formula & functional & remark & zero-frequency dielectric constant \\
\hline
a-B$_2$O$_3$-ZnO-SiO$_2$-K$_2$O (30.9 mol% ZnO, 22.1 mol% SiO$_2$ and 5.9 mol% K$_2$O, balance B$_2$O$_3$) & r²SCAN & a learned potential made the glass & 5.882 \\
amorphous Ge44Si16Se40 & r²SCAN & a learned potential made the glass & 15.435 \\
a-SnO$_2$-ZnO-WO$_3$ (40 mol% ZnO and 8 mol% WO$_3$, balance SnO$_2$) & r²SCAN & a learned potential made the glass & 15.644 \\
a-Si$_{74}$H$_{19}$O$_7$ (ρ = 2.153 g/cm³) & r²SCAN & a learned potential made the glass & 12.537 \\
a-HfO$_2$-ZrO$_2$-SiO$_2$-Ta$_2$O$_5$ (25.4 mol% ZrO$_2$, 14.8 mol% SiO$_2$ and 5.8 mol% Ta$_2$O$_5$, balance HfO$_2$) & r²SCAN & a learned potential made the glass & 17.805 \\
a-Si$_{0.66}$Ca$_{0.34}$O$_{0.59}$N$_{0.72}$ & r²SCAN & a learned potential made the glass & 9.817 \\
a-Zr$_{0.59}$Hf$_{0.41}$O$_{1.85}$N$_{0.1}$ & r²SCAN & a learned potential made the glass & 22.445 \\
a-Ta$_2$O$_5$-HfO$_2$-SiO$_2$ (27.4 mol% Ta$_2$O$_5$ and 26.8 mol% SiO$_2$, balance HfO$_2$) & r²SCAN & a learned potential made the glass & 13.678 \\
amorphous Si66Al34 oxynitride with 40% N & r²SCAN & a learned potential made the glass & 7.163 \\
a-In$_{0.47}$Zn$_{0.27}$Sn$_{0.26}$O$_{1.495}$ & r²SCAN & a learned potential made the glass & 15.960 \\
a-B$_{0.64}$Al$_{0.36}$O$_{1.5}$ & r²SCAN & a learned potential made the glass & 4.826 \\
a-SiO$_2$-TiO$_2$-Al$_2$O$_3$-ZrO$_2$ (26 mol% TiO$_2$, 6.2 mol% ZrO$_2$ and 4.2 mol% Al$_2$O$_3$, balance SiO$_2$) & r²SCAN & a learned potential made the glass & 7.309 \\
a-Se$_{47}$S$_{22}$Ge$_{19}$Te$_{12}$ & r²SCAN & a learned potential made the glass & 8.076 \\
a-In$_2$O$_3$-SnO$_2$-GeO$_2$ (38.9 mol% In$_2$O$_3$ and 11.1 mol% GeO$_2$, balance SnO$_2$) & r²SCAN & a learned potential made the glass & 15.568 \\
amorphous As50Te40Se10 & r²SCAN & a learned potential made the glass & 22.062 \\
a-Ga$_{0.91}$In$_{0.09}$O$_{1.5}$ & r²SCAN & a learned potential made the glass & 11.224 \\